First-principles data

Formula  Space group  Theory  ΔHf [eV/atom]
CeRh2As2  P4/nmm, tetragonal  DFT (PBE)  -0.92